Computed values

Crystal, Symmetry, System, Functional, Remark, Result
IrCo2, P-6m2, "(11-20) surface, 3.9 Å film", HISS, "not the ground state; doubtful: the run may have ended in a false, metastable or unconverged electronic or spin state", spin polarisation near the Fermi level 56.07 %; maximum spin magnetic moment on a single atom 2.383 μB
tetragonal Al5CuCo2Ru2, #123, "(101) facet, slab thickness = 11.6 Å", r²SCAN+rVV10, doubtful, spin polarisation near the Fermi level -8.86 %
TaMn4Zn, F-43m, "neutral Zn-on-Ta antisite, 24-atom cell", DFT-LDA, -, spin polarisation near the Fermi level 3.54 %
fluorite-type PtSn2, Fm-3m, "Cr substituting for Pt, 1 in 8", revTPSS, doubtful, spin polarisation near the Fermi level -3.87 %
GdPt2In, -, "(10-10) film, about 8 Å thick, with Y for the outermost Gd", GGA-PBEsol, -, spin polarisation near the Fermi level 0.39 %; maximum spin magnetic moment on a single atom 6.922 μB
BaOsFeO6, P312, -, r²SCAN, doubtful, spin polarisation near the Fermi level -68.99 %
trigonal Fe2TiSr3O9, #164, "V_Sr[0] (site 1 of 2), 45-site supercell", r²SCAN, doubtful, spin polarisation near the Fermi level 25.95 %
cubic ordered Hf0.5Zr0.5Zn2, #216, "Ti_Hf, site fraction 1/4", r²SCAN, -, spin polarisation near the Fermi level -7.94 %